Calculations on the gas-phase ion-pair formation e⁻ + GaH2(NH3) → GaH(NH3)⁺ + H⁻ + e⁻ with r²SCAN-D4//ωB97X-D3(BJ) (remark: not checked against measurements) yield an Eth (thermochemical, 0 K) of 8.32 eV.
Calculations on a C atom (bonded to H, 2 C and Co, and to Ru of the surface) of intact adsorbed CoCp2 on Ru(0001) surface with a 1/4 ML p(2×2) oxygen adlayer in hcp hollow sites (coverage 0.99 per nm²) with RPBE ΔSCF on r²SCAN+rVV10 geometries (remark: not checked against measurements) yield an EB(C 1s) + Φ(adsorbate-free surface) − EB(C 1s of C bonded to 4 H in gas-phase CH4) of -0.92 eV.
Calculations on a gold substitutional complexed with the hydrogen interstitial in silicon (charge -1, spin 1/2, about C1 symmetry, nucleus: Si with 4 Si at 2.36 to 2.37 Å, 5.95 Å from the atom with the most spin) with PBEsol on HSE06 geometries yield a site spin magnetisation (Voronoi-cell integration) of 0.038 electrons.
Calculations on the reaction of Al(CH3CH(CH2)CH3)2* with Ta(CH3)3Cl2* to form Al(CH3CH(CH2)CH3)2Cl* and Ta(CH3)3Cl* on Al-terminated Al3Ta(110) with rev-vdW-DF2 (remark: this method puts whole depositions too far uphill; an adsorbed state has a lower form, perhaps behind a barrier; a pose with a barely broken bond is lower) yield a ΔE of reaction with adsorbates at infinite separation of -2.19 eV.
Calculations on sodium substituting for hafnium in monoclinic hafnium oxide (net spin 3 μB at charge +2 and 2 μB at charge +1) with HISS (remark: the spin is unsure; the same atoms are lower as another defect; from an extrapolated curve; such values missed their lab check) yield a structural relaxation energy of the q = +2 state from the atomic positions of the q = +1 state of 1.35 eV and a Huang–Rhys factor in charge state +2, starting from the geometry of charge state +1 of 43.
With RPBE on rev-vdW-DF2 geometries, we obtain for isolated Sb atom on substrate-free 1H-NbS2 single layer with a through-thickness S divacancy, one S atom missing from each face at the same lateral site (remark: not checked against measurements) a permeation barrier across the sheet, referenced to the landing site of 1.49 eV.
Calculations on the reaction O-H* + MoO2Br2 → O-MoO2Br* + HBr at a full inhibitor layer of (dimethylamino)trimethylsilane (bound by SiMe3(NMe2) + H* → SiC3H9* + C2H7N; 2.8 per nm²) on OH-terminated amorphous SiO2 (4.1 OH nm⁻²) (1.45 nm² cell) with r²SCAN+rVV10 (remark: one patch of a glass that a learned potential made; the slab has a lower form) yield a transition-state H–Br distance (reacting atoms) of 1.64 Å, a transition-state Mo–O distance (reacting atoms) of 1.99 Å, a transition-state O–H distance (reacting atoms) of 1.26 Å and a transition-state Mo–Br distance (reacting atoms) of 3.21 Å.
Calculations on the elementary step SiH2Cl2* + * → SiHCl2* + H* on NbSi2(10-12) with Si termination with optB88-vdW//rev-vdW-DF2 (remark: not checked against measurements) yield a ΔE of reaction with adsorbates at infinite separation of -0.50 eV.
Calculations on a single F-for-O substitution in a low-density model of amorphous InGaZnO4 at 4.75 g/cm³ (at an O site originally bonded to Ga at 1.83 Å, Zn at 2.00 Å, In at 2.06 Å, Fermi level at the conduction band minimum, against ½F2 and ½O2) with DD-PBE0 (remark: a learned potential made the glass; not checked against measurements; one site in one model; includes a lasting rearrangement of the glass) yield a charged-state formation energy (q = -1) of -0.61 eV.
Calculations on an O atom (neighbours Ga at 1.85 Å (which has 4 O), Ga at 1.87 Å (4 O), Zn at 1.97 Å (5 O); 2.51 Å from the defect) at interstitial H (charge -1; as H on metal; nearest metals Ga at 1.6 Å, Zn at 2.5 Å, Ga at 2.7 Å, In at 2.9 Å and In at 3.3 Å) in amorphous phase of In-Ga-Zn-O with 1:4:1 cation stoichiometry with LAK ΔSCF on r²SCAN geometries (remark: not checked against measurements; a learned potential made the glass; usually not the lowest form at this charge; without the cell's charged background, about 0.2 eV higher per unit of positive charge) yield an oxygen 1s core-level binding energy minus its mean value in the film without defects of 0.26 eV.
With r²SCAN+rVV10, we obtain for NH3 adsorbed on Ge(100)-(2×1) with one OH and one H per dimer, all OH on the same side of the row (coverage 0.78 per nm², intact) a net Bader charge of the adsorbate of 0.05 e and a vacuum level shift upon adsorption of -0.10 eV.
With PBE0-D3(BJ)//ωB97X-D3(BJ), we obtain for gaseous GaF3(C2H4) (name: (ethylene)trifluorogallium) (remark: not checked against measurements) an IP_vert of 12.07 eV, an adiabatic ionization energy (cation is a weakly bound complex of fragments) of 10.42 eV, an electron affinity (adiabatic, anion rearranged) of 1.95 eV and an E(neutral) − E(anion) at the rearranged anion geometry of 3.31 eV.
Calculations on a C atom (bonded to H and 2 C; one of 3 alike) of intact adsorbed pyridine on clean (111) surface of copper (coverage 1.14 per nm²) with r²SCAN ΔSCF on r²SCAN+rVV10 geometries (remark: not checked against measurements; a charge-transfer final state, so the main line may lie higher) yield a core-level C 1s binding-energy shift (relative to C bonded to H and 2 C in gaseous pyridine, 1.39 and 1.39 Å from its heavy neighbours, after adding the adsorbate-free surface's work function) of -0.80 eV and a final-state (screening) part of the C 1s shift (relative to C bonded to H and 2 C in gaseous pyridine, 1.39 and 1.39 Å from its heavy neighbours, after adding the adsorbate-free surface's work function) of -2.45 eV.
Calculations on an O atom (neighbours Ga at 1.84 Å (which has 4 O), Ga at 1.87 Å (5 O), Zn at 1.92 Å (4 O)) in amorphous phase of In-Ga-Zn-O with 1:3:6 cation stoichiometry (defect-free, quenched sample 4, 1 eV broadening, energy scale calibrated to ZnO's measured peak) with LAK with a full core hole on r²SCAN geometries (remark: such values missed their lab check; a learned potential made the glass) yield an E_onset (O K-edge, σ = 0.25 Mb) of 532.65 eV, an absorption-weighted mean photon energy ⟨E⟩ at the O K edge from 528 to 548 eV of 538.62 eV, an oxygen K-edge absorption peak energy (1st of 2 peaks) of 537.3 eV and an energy position of oxygen K-edge XANES peak 2 of 2 of 542.1 eV.
Calculations on the carbon interstitial in zinc-blende SiGe (an ordered alloy, charge -1, spin 1/2, about Cs symmetry, nucleus: Ge with 4 Si at 2.42 to 2.51 Å, 3.45 Å from the atom with the most spin) with DD-PBE0 on HSE06 geometries yield a site spin magnetisation (Voronoi-cell integration) of 0.033 electrons.
With r²SCAN+rVV10, we obtain for a shorted capacitor of polar (Pca21) ZrO2 (111) between N-ended VN(111) electrodes (6 cation planes thick, rock-salt VN strained to fit the film, abrupt single-domain model, polarization counted from cubic fluorite, planes counted from the interface that the polarization points away from) (remark: not checked against measurements; the electrode is strained by up to 6.5%; an electrode reconstructed) an out-of-plane polar shift between the cation and anion sublattices at cation layer 1 of 0.17 Å, an out-of-plane polar shift between the cation and anion sublattices at cation layer 2 of 0.18 Å, an out-of-plane polar shift between the cation and anion sublattices at cation layer 3 of 0.19 Å, an out-of-plane polar shift between the cation and anion sublattices at cation layer 4 of 0.19 Å, an out-of-plane polar shift between the cation and anion sublattices at cation layer 5 of 0.18 Å and an out-of-plane polar shift between the cation and anion sublattices at cation layer 6 of 0.10 Å.
With r²SCAN+rVV10, we obtain for individual Nb atom on a free-standing 1H-MoS2 membrane with a hole of one Mo atom and the six S atoms bonded to it (remark: this method missed its lab check; includes a lasting relaxation of the sheet; the empty opening is metastable) a binding energy at the most stable site, relative to the free atom (positive = bound) of 8.34 eV, an ETS − E_free atom for penetration through the sheet of -7.71 eV, an energy relative to bulk Nb at its deepest site of -1.57 eV, a saddle-point energy for Nb permeation through the sheet, relative to bulk Nb of -0.95 eV, a ΔE at the most stable site, relative to an adatom on the defect-free sheet of -5.68 eV and a saddle-point energy for permeation through the sheet, relative to an adatom on the pristine sheet of -5.05 eV.
Calculations on the electron-induced heterolytic cleavage VO(OH)3 → V(OH)3⁺ + O⁻ in the gas phase with r²SCAN-D4//ωB97X-D3(BJ) (remark: not checked against measurements) yield an Eth (thermochemical, 0 K) of 12.49 eV.
With r2SCAN meta-GGA, we obtain for diffusion of the Cu self-interstitial along the metastable form of the Σ5 (310)[001] symmetric tilt grain boundary in θ-CuAl2 (remark: not checked against measurements; metastable, as the host can rebuild around the defect; a path might leave an antisite behind) a [1-30] migration barrier of 1.15 eV, a minimum migration barrier over directions, relative to the bulk value of -0.58 eV and a migration barrier in the easiest direction minus the bulk's, plus the segregation energy of -1.85 eV.
Calculations on the process e⁻ + Ti(NH2)2 → Ti(NH2) + NH2⁻ (dissociative attachment, gas phase) with r²SCAN-D4//ωB97X-D3(BJ) (remark: not checked against measurements) yield an Eth (thermochemical, 0 K) of 3.43 eV.
Calculations on SiMe3(NMe2) adsorbed on bare RuO2(110) (coverage 0.85 per nm², intact) with r²SCAN+rVV10 (remark: the slab's magnetism is unchecked; the slab's magnetism is probably much exaggerated; at best metastable, as a reacted form is lower in r2SCAN+rVV10) yield an E_def(surface) of 0.32 eV, a ΔE_def of the adsorbate of 0.50 eV, an interaction term of the adsorption energy, with adsorbate and surface in their deformed geometries of -2.65 eV and a non-local van der Waals contribution to the adsorption energy of -0.74 eV.
Calculations on isolated Bi atom on substrate-free 1H-NbS2 single layer with a through-thickness S divacancy, one S atom missing from each face at the same lateral site (where it lands) with rev-vdW-DF2 (remark: the same calculation in r2SCAN+rVV10 missed its lab check) yield a distance of the atom from the monolayer mid-plane of 2.44 Å.
Calculations on Ti on Hf's site in HfZrO4 (space group Pc) (polar orthorhombic phase, Hf and Zr in alternate (001) planes, charge -1, spin 1/2, about C1 symmetry, nucleus: Zr with 7 O at 2.05 to 2.25 Å, 3.42 Å from the atom with the most spin) with HSE06 hybrid DFT (remark: hardly checked against measurements for such a metal; the isotropic part lacks core polarization) yield a Zr-91 spin-dipolar hyperfine constant A_dip (A∥ = A_iso + 2A_dip) of 0.22 MHz.
Calculations on antipolar orthorhombic (Pbca) ZrO2 co-doped with 6.25 cat.% Sc and 6.25 cat.% Ta (stress-free, one quasi-random Zr28Sc2Ta2O64 cell) with r²SCAN+rVV10 (remark: not checked against measurements) yield a smallest of the three pseudocubic lattice parameters of 5.016 Å, a middle pseudocubic lattice parameter of 5.070 Å and a largest pseudocubic lattice parameter of 5.245 Å.